First-principles data

We ran LDA on CaCuAs (space group P-62m, #189) (remark: doubtful: it includes the strain energy of another functional's geometry) and found that its ΔE (vs. P63/mmc phase) is 72.43 meV per atom.